Simulation summary

wurtzite aluminium nitride (P63mc), Sc_Al–V_N pair, q = 0, S = 1/2, approximate Cs symmetry | DD-PBE0 on HSE06 geometries | net unpaired spin on all aluminum atoms combined: 0.43 electrons | net unpaired spin on all nitrogen atoms combined: 0.21 electrons | net unpaired spin on all scandium atoms combined: 0.36 electrons
alpha-aluminum(III) oxide, Nb_Al defect, net charge 0, spin quantum number 1, approx. C3 local symmetry | HSE06 hybrid DFT | net unpaired spin on all aluminum atoms combined: 0.05 electrons | net unpaired spin on all niobium atoms combined: 1.51 electrons | net unpaired spin on all oxygen atoms combined: 0.44 electrons